Computed values

According to DFT (PBEsol), the (100) surface of Sc2InN3 (C2/m) (9.6 Å film) has a mean nearest-neighbor separation of 2.141 Å, a slab thickness between the outermost nuclei of 8.067 Å and a min. internuclear distance of 2.053 Å.